Simulation summary

GaAs, Zn(Ga)-V(As) pair, charge -1, spin 1/2, about Cs symmetry, nucleus: As with 4 Ga at 2.44 to 2.49 Å, 2.49 Å from the atom with the most spin, mean of 2 alike by DD-PBE0 on HSE06 geometries (remark: this charge is never the stable one) => quadrupole coupling constant e²qQ/h of ⁷⁵As 26.9 MHz, ∫(ρ↑ − ρ↓) dV over the atom's Voronoi cell 0.058 electrons